DFT results

Task: estimate the DFT (PBEsol) result for Sr₂ScZrO₆ (P2₁/c, #14).
Answer: ΔH_f -3.1 eV atom⁻¹

Q: What does BEEF-vdW give for a neutral Ca vacancy in CaAuAl (Pnma) (24-atom cell)?
A: The N(E) within ~0.4 eV of E_F is 0.446 states/eV per atom.

Task: estimate the DFT (PBEsol) result for a neutral interstitial H atom (Hᵢ) in SnSi₁₁ (P31m, #157) (supercell size: 36 atoms).
Answer: displacement d_max of the most displaced host atom 0.601 Å

Q: What does SevenNet-l3i5 (machine-learned potential) give for the (100) surface of Zr₂TiN₂ (C2/m, #12) (9.2 Å slab)?
A: The E_surf is 1.7 J/m2.

Task: estimate the r2SCAN+rVV10 result for CsMnTe₂ (P-1, #2).
Answer: max. atomic spin moment m_s 4.049 μ_B

Task: estimate the DFT (PBEsol) result for SrZn₂Al₂ (I4/mmm, #139).
Answer: cell volume per atom 20 Å³/atom

Task: estimate the DFT (r2SCAN) result for a (110) film of Ti4IrCu (about 8 Å thick, with Au for the outermost Cu) (remark: doubtful).
Answer: work function 4.2 eV

Q: What does DFT (PBEsol) give for Ag₆Al (R-3, #148)?
A: The cell volume per atom is 16 Å³/atom.